Computed values

When an N atom (in C10H31N5Ta, which has no bond to the surface; bonded to H, 2 C and Ta; donating an H bond to O) of reacted Ta(NMe2)5 (turned into C10H31N5Ta (with H from the slab, with no bond to the surface)) on β-Si3N4(0001) surface with 6.0 OH and 6.0 NH groups per nm² (θ = 0.67 nm⁻²) is calculated with r2SCAN+rVV10 (remark: the surface is metastable, as it has a lower form; other products may be lower), the interatomic distance between bonded N and H atoms is 1.06 Å, the shortest N–C bond length is 1.47 Å, the d_max(N–C) is 1.48 Å, the interatomic distance between bonded N and Ta atoms is 2.32 Å, the H···O distance as donor D in D–H···O is 1.62 Å and the height z (z = 0 at the top heavy atom of the adsorbate-free surface) is 2.4 Å.